Calculated properties

Task: estimate the r2SCAN-D4//ωB97X-D3(BJ) result for the homogeneous gas-phase protolytic reaction between NbF5 and PH3 producing Nb(PH2)F4 and HF (remark: the same calculation in ωB97M-V missed its lab check on activation energies; the saddle lies below the separated products).
Answer: enthalpy of activation at 298 K (singlet pathway, from separated reactants) 105.0 kJ/mol

Task: estimate the DFT-PBEsol result for a single adatom of Co on Al(111) with one quarter of its top-layer sites taken by Zr (remark: the same calculation in r2SCAN+rVV10 missed its lab check on metal adatoms; the adatom is metastable, as it's lower once it enters or rearranges the surface; functionals disagree on its spin; the added element's arrangement is assumed).
Answer: adatom adsorption energy E_ads (gas-phase atom as zero, negative if bound) -4.283 eV

Q: What does DFT-PBEsol give for Cl diffusion along the coincidence interface of Cu(111) with β-Si3N4(0001) (matched at 9:1 surface cells, rotated by 0°, Si3N4 strained by -0.3% and -0.3%) (remark: the same calculation in r2SCAN missed its lab check; an idealized interface)?
A: The Em of the substitutional Cl–Cu vacancy pair along [-101] is 1.49 eV and the Em of the substitutional Cl–Cu vacancy pair along [1-21] is 1.49 eV.

Q: What does HSE06 on r2SCAN geometries give for an O atom (bonded to 3 In; 3.31 Å from the defect) at an O vacancy with one H 2.4 Å away (charge -1; as H on metal; the missing O was bonded to 1 In, 1 Ga and 2 Zn; the metals nearest to the vacant site are Zn at 1.5 Å, Zn at 1.6 Å, In at 2.0 Å, Ga at 3.0 Å and Ga at 3.6 Å) in amorphous indium gallium zinc oxide with an atomic ratio of In:Ga:Zn = 1:1:2 (remark: such values missed their lab check; a learned potential made the glass; it may ionize in a larger cell; metals trap two of the electrons, and in HSE06 such forms are almost never as stable as charge +1; includes a lasting rearrangement of the glass)?
A: The C_Q(¹⁷O) is 3.67 MHz.